Calculated properties

| formula | symmetry | system | theory | average nearest-neighbor distance [angstrom] | film thickness (nucleus to nucleus) [angstrom] | separation of the closest pair of atoms [angstrom] |
|---|---|---|---|---|---|---|
| Cd4ZnSTe4 | Imm2 | (100) face, 4.4 Å thick film | PBEsol | 2.609 | 3.136 | 2.441 |
| Ta3W2Ru | P4/mmm | (110) surface, 4.5 Å film | r2SCAN | 2.616 | 2.224 | 2.568 |
| Ti2VGe2 | P4/mbm | (101) face, 10.8 Å thick film | r2SCAN | 2.528 | 10.33 | 2.482 |
| GeTe2 (germanium ditelluride) | C2/c | (001) face, 20.1 Å thick film | r2SCAN | 2.605 | 18.26 | 2.581 |
| TaNb2Al | P4/mmm | (110) face, 4.8 Å thick film | r2SCAN | 2.724 | 3.282 | 2.668 |
| Mg3YSc3 | P63/m | (0001) face, 13.1 Å thick film | r2SCAN | 3.193 | 10.77 | 3.150 |
| Zr4RuRh | P4/mmm | (110) face, 6.9 Å thick film | r2SCAN | 2.732 | 4.599 | 2.701 |
| Ag3TeSe4 | Pmn21 | (110) face, 11.0 Å thick film | r2SCAN | 2.542 | 10.18 | 2.429 |